Computed values

formula & symmetry & system & theory & remark & result \\
\hline
the gas-phase ligand exchange AlF3 + SiCl4 → AlClF2 + SiCl3F & - & - & ωB97X-D3(BJ) & - & entropy of the singlet transition state relative to the separated reactants at 298 K and 1 bar -157.6 J/(mol K); vibrational zero-point component of Δ‡H on the singlet PES referenced to the separated reactants 3.2 kJ/mol \\
amorphous HfO$_2$ with 6.7×10¹⁴ OH/cm² & - & reaction [C2H5O]* + MoO2Cl2 → Cl* + [C2H5O]MoO2Cl at a full inhibitor layer of ethanol (bound by EtOH + OH* → C2H5O* + H2O; 5.9 per nm²), 1.19 nm² periodic slab, gas held at 10 Pa & transition-state theory on r²SCAN+rVV10 & not checked against measurements; from a constrained structure, not a true saddle; one patch of a glass that a learned potential made; the constraint may raise the top; with estimated vibrations & Arrhenius activation energy of the reaction from the adsorbed state at 400 °C 0.18 eV; base-10 logarithm of the Arrhenius A factor for reaction from the adsorbed precursor state in s⁻¹ at 400 °C 11.7; log10[k(400 °C)/s⁻¹] for the adsorbed precursor state reacting 10.4; log10 of the reactive sticking probability at 400 °C -3.1 \\
Si–N bond-breaking reaction of Si(OH)$_3$-N(SiH$_3$)$_2$ (a cluster representing silicon nitride) with HF and acetic acid in water & - & explicit solvation by 3 extra waters, 1 molar etchant in preassociated form, associative channel & PBE0-D3(BJ)/SMD//B3LYP-D4 & this method missed its lab check & Gibbs free energy of association of the separated reactants into the reactant complex at 25 °C 8.8 kJ/mol; free energy of the Si–F bond-forming transition state TS1 relative to the isolated reactants at 25 °C 57.0 kJ/mol; free energy of intermediate 1 (adduct) at 25 °C with respect to the separated reactants 27.8 kJ/mol; free energy of the second transition state (2 hydrogen transfers) with respect to the isolated reactants at 25 °C 64.8 kJ/mol; Gibbs free energy change from the separated reactants to the second intermediate, an adduct, at 25 °C 19.8 kJ/mol; Gibbs free energy change from the isolated reactants to transition state 3 (silicon–nitrogen bond scission) at 25 °C 29.3 kJ/mol \\
silicon carbodiimide nitride & Aea2, #41 & chlorine on the nitrogen site, Wyckoff 8b, 1 × C at ⟨d⟩ = 1.21 Å, all Δμ = 0 relative to the elements & HSE06 & not checked against measurements & formation energy ΔE$_f$ with the Fermi level at the center of the bandgap 1.29 eV; defect charge state q (E$_F$ at midgap) 0.00 e; defect formation energy at the valence band maximum (q = +2) 0.37 eV; defect formation energy at the valence band maximum (q = 0) 1.29 eV \\
gas-phase reaction Ti(tBu)(OMe)3 → TiH(OMe)3 + Me2C=CH2 & - & - & ωB97M-V//PBE0-D3(BJ) & not checked against measurements & ΔH_298K for the reaction 101.9 kJ/mol; ΔG (298 K, 1 bar) 51 kJ/mol; ΔG (500 K, 1 bar) 14 kJ/mol; ΔG (700 K, 1 bar) -22 kJ/mol \\
Si-terminated bare CoSi$_2$(111) surface (outermost trilayer Si-Co-Si) & - & surface Si atom (bonded to 3 Co and 3 Si, and to Cl of the adsorbate; 0.2 Å below the adsorbate-free surface's top heavy atom) beside reacted ClF3 (split into Cl (on Si) and 3 × F (on Si)), surface concentration Γ = 0.91 nm⁻² & r²SCAN+rVV10 & other products may be lower & smallest bonded Si–Co distance 2.37 angstrom; d$_{max}$(Si–Co) 2.38 angstrom; Si-Si bond length (min) 2.50 angstrom; longest Si-Si bond distance 2.55 angstrom; Si–Cl bond length to the adsorbate 2.06 angstrom \\
Zr$_4$Al$_3$ & P6/mmm, #191 & Zr-rich by 0.2 at.% & RPBE + transition-state theory with r²SCAN vibrations & the same calculation in r2SCAN missed its lab check on diffusion in compounds; leaves out a mechanism that could be faster; a lower path may exist & E$_a$ of Zr net-transport diffusivity (not tracer) at 300 °C, ⊥ c 2.18 eV; log10[D_Zr (cm² s⁻¹)] for net mass transport, not tracer diffusion, at 100 °C, ⊥ c -35.5; log10[D_Zr (cm² s⁻¹)] for net mass transport, not tracer diffusion, at 300 °C, ⊥ c -25.2; log10[D_Zr (cm² s⁻¹)] for net mass transport, not tracer diffusion, at 400 °C, ⊥ c -22.4 \\
otherwise H-saturated Si(110) & - & reaction P(SiH3)3(g) → P(SiH3)2* + SiH3* (dissociative adsorption) at two bonded surface atoms (bare Si and bare Si), lateral cell area of 1.25 nm² & r²SCAN+rVV10 & - & R(P-Si) in the transition-state geometry, new bond 2.32 angstrom; transition-state interatomic distance of the Si–Si bond made in the reaction 2.71 angstrom; TS bond length of the P–Si bond that is cleaved 2.43 angstrom; lower-bound estimate of the transition structure's imaginary frequency 115 cm-1 \\
gas-phase dissociative ionization e⁻ + MoCpCl2 → MoCl2 + Cp⁺ + 2 e⁻ & - & - & B2GP-PLYP-D3(BJ)//ωB97X-D3(BJ) & not checked against measurements & 0 K thermochemical limit for the reaction 12.15 eV \\
the reaction Ru(C6H6)(chd)(g) + 1/3 Si3H8(g) → RuSi(s) + 2 C6H6(g) + 7/3 H2(g) & - & chd: 1,3-cyclohexadiene & optB88-vdW//rev-vdW-DF2 & this method missed its lab check, putting depositions too far uphill & ΔE$_{elec}$ of reaction -2.39 eV; ΔG$_{rxn}$ (200 °C, each gas at 1 bar) -4.41 eV; ΔG$_{rxn}$ (300 °C, each gas at 1 bar) -4.77 eV; ΔG$_{rxn}$ (400 °C, each gas at 1 bar) -5.13 eV \\
bixbyite In$_2$O$_3$(111) with 3.4 bridging OH nm⁻², after Br substitution of 1.1 OH nm⁻² & - & A = 1.78 nm² per surface cell & r²SCAN+rVV10 & - & change in vacuum level on surface modification, aligned to the potential in the slab interior 0.72 eV \\
[Fe(C$_2$H$_6$O$_7$P$_2$)(H$_2$O)$_5$]⁺ cation in water & - & octahedral, sextet, ligand bound by 1 phosphoryl O, protonated at alcohol O and phosphoryl O ×2; ligand, in any protonation state: 1-hydroxyethane-1,1-diphosphonate & B3LYP-D4/C-PCM with 12 explicit outer waters & - & mean iron–phosphoryl oxygen bond length 1.887 angstrom; average iron–water bond length 2.070 angstrom; no. of H-bonds donated to outer H₂O 9; n$_{HB}$ accepted from outer-shell waters 6 \\
gas-phase abstraction Ir(EtCp)(cod) + CH3 → Ir(cyclo[C(CHCH3)CHCHCHCH])(cod) + CH4 & - & cod: 1,5-cyclooctadiene & transition-state theory with Eckart tunneling on PW6B95-D3(BJ)//ωB97X-D3(BJ) & not checked against measurements & log10 k at 100 °C (high-pressure limit, k in cm³ molecule⁻¹ s⁻¹) -16.6; log10 k at 200 °C (high-pressure limit, k in cm³ molecule⁻¹ s⁻¹) -16.0; log10 k at 300 °C (high-pressure limit, k in cm³ molecule⁻¹ s⁻¹) -15.6; log10 k at 400 °C (high-pressure limit, k in cm³ molecule⁻¹ s⁻¹) -15.2 \\
the reaction MoHO2I* → MoO2I* + H* on Mo(110) & - & - & harmonic transition-state theory on r²SCAN+rVV10//rev-vdW-DF2 & the same calculation in rev-vdW-DF2 missed its lab check on barriers & 200 °C forward rate constant, log10(k/s⁻¹) 8.9; 300 °C forward rate constant, log10(k/s⁻¹) 9.7; 400 °C forward rate constant, log10(k/s⁻¹) 10.2 \\
amorphous SiO2 with 4.1 OH per nm² & - & Hf atom (in C3H9HfNO; bonded to O and N, and to 2 O of the surface) of the adsorbed product of the step (O)2Hf(NEtMe)2* + H2O → (O)2Hf(NEtMe)(OH)* + HNEtMe (earlier: Hf(NEtMe)4 binds at O-H and loses NEtMe as HNEtMe, then the grafted group loses NEtMe as HNEtMe to another O-H), coverage 0.69 per nm² & r²SCAN ΔSCF on r²SCAN+rVV10 geometries & its lab check passed, but had no case like this; one small patch, and a learned potential made the glass; the surface is metastable, as it has a lower form; its calibration, in a metal, may not carry over; the product may have lower forms; less sure for a transition metal in a compound & BE(Hf 4f7/2) relative to E$_{vac}$ of the surface prior to adsorption (single-line experimental calibration) 22.10 eV \\
an isolated pair of neutral He and Hg atoms & - & lowest electronic state found, relative to the separate atoms & scalar-relativistic CCSD(T) & not checked against measurements & interaction energy at a separation of 0.8 Å 59.85 eV; interaction energy at a separation of 0.9 Å 38.82 eV; interaction energy at a separation of 1 Å 25.69 eV; interaction energy at a separation of 1.1 Å 17.32 eV; interaction energy at a separation of 1.2 Å 11.90 eV; interaction energy at a separation of 1.3 Å 8.339 eV \\